DFT results

compound; symmetry; system; functional; result
cesium potassium titanium oxide (Cs₄K₂Ti₂O₇); #14; -; r2SCAN meta-GGA; "mass density 4.05 g/cm3; E_hull (compound itself excluded from the hull) 4 meV/atom; crystal binding energy relative to isolated atoms 4.65 eV atom⁻¹"
Hf2Zr3Pt3; P63/mcm; -; isotropic Eliashberg theory in r2SCAN; superconducting transition temperature from isotropic Eliashberg theory 3.7 K
yttrium beryllium vanadium nitride (YBe₂VN₄); #121; temperature: 300; Boltzmann equation in r2SCAN; average relative linewidth ⟨Γ/ω⟩ at 300 K from the r2SCAN phonon Boltzmann equation 9.71 %
vanadyl molybdate; #85; (001) face; r2SCAN meta-GGA; VBM depth below vacuum 6.00 eV
chalcopyrite BeSnAs2; I-42d; -; Boltzmann equation in r2SCAN; "off-diagonal fraction κOD/κL at 300 K (BTE, r2SCAN) 0.40 %; ratio of largest to smallest principal lattice thermal conductivity at 300 K from the phonon Boltzmann equation at the r²SCAN level 1.11; smallest principal value of the lattice thermal conductivity tensor at 300 K from the Boltzmann transport equation with r²SCAN 24.05 W/m·K; average relative linewidth ⟨Γ/ω⟩ at 300 K from the r2SCAN phonon Boltzmann equation 0.27 %; average lattice thermal conductivity at 300 K (r2SCAN) 25.8 W/m·K"
AlHf₆O₉N₃; #146; temperature: 300; r2SCAN meta-GGA; "r2SCAN Boltzmann-transport lattice thermal conductivity κl along the best-conducting direction at 300 K 5.13 W/m·K; mean κ_lat at 300 K with no phonon–isotope scattering (r2SCAN phonon BTE) 3.71 W/m·K; Γ_4ph/Γ_total of heat-carrying phonons at 300 K (r2SCAN, BTE) 11.1 %; Λ at κ_cum/κL = 0.5 (r2SCAN phonon BTE, 300 K) 40.3 nm; aa component of the lattice thermal conductivity tensor at 300 K (BTE with r2SCAN force constants) 2.99 W/m·K; component of the lattice thermal conductivity tensor along b at 300 K (DFT-r2SCAN, BTE) 2.99 W/m·K"
ScMo2B4P; P-6m2; -; r2SCAN meta-GGA; atomic volume 10.5 Å³ per atom
lithium copper oxide (Li₅CuO₃); #44; -; r2SCAN+U; calculated direct gap Eg^dir 2.66 eV